Computed values

The model's only Si atom bonded to three O and one Si in the Si in a stack of (110) silicon with a nitrided SiO2 dielectric was studied in PBEsol on HSE06 geometries (remark: atoms' shifts narrowly missed their lab check; one small model of the interface; the frozen core made Si's shifts 12% too large in test molecules), where its initial-state Si 2p binding-energy shift (relative to the mean line inside the Si) equals 1.12 eV.